First-principles data

When the (100) surface of Cd4HgTe5 [I-4m2] (4.6 Å film) is calculated with r²SCAN+D3(BJ)-ATM (remark: doubtful: it includes the strain energy of another functional's geometry), the surface energy is 0.3 J/m².

When a (100) slab of Ni3Mn [#139] (8.8 Å thick film) is calculated with PBEsol, the surface energy is 2.7 J/m².

When a (100) slab of YTe2 [#129] (11.0 Å thick film) is calculated with r²SCAN+SOC (remark: doubtful: it includes the strain energy of another functional's geometry), the surface energy is 0.4 J/m².

We ran HISS on a (101) slab of Al4Ti2Hf [#139] (16.6 Å thick film) (remark: doubtful: it includes the strain energy of another functional's geometry) and found that its surface energy is 2.0 J/m².

When the (0001) surface of Ag3Sn [P63/mmc] (4.7 Å film) is calculated with r2SCAN, the surface energy is 0.7 J/m².

We ran HSE12s on a (100) slab of SbTeSe [#12] (18.8 Å thick film) (remark: doubtful: it includes the strain energy of another functional's geometry) and found that its surface energy is 0.3 J/m².

When the (010) surface of Ca2Cu2Ga [C2/c] (11.1 Å film) is calculated with HSE06 (remark: doubtful: it includes the strain energy of another functional's geometry), the surface energy is 0.9 J/m².

We ran r2SCAN on a (010) slab of BeGeN2 [#33] (11.8 Å thick film) and found that its surface energy is 2.1 J/m².

When the (001) surface of rock-salt NaCl [Fm-3m] (5.6 Å film) is calculated with PBEsol, the surface energy is 0.2 J/m². In experiments on it, the surface energy is 0.3 J/m² ((001) face, extrapolated to 0 K, cleavage or contact angle).

We ran LDA on a (10-10) slab of Ni3Pt [#166] (6.0 Å thick film) (remark: doubtful: it includes the strain energy of another functional's geometry) and found that its surface energy is 2.7 J/m².

When a (11-20) slab of PdTiGe [#186] (6.3 Å thick film) is calculated with LDA (remark: doubtful: it includes the strain energy of another functional's geometry), the surface energy is 2.1 J/m².

When a (100) slab of In5Ag12Au2 [#12] (13.1 Å thick film) is calculated with PBEsol, the surface energy is 0.8 J/m².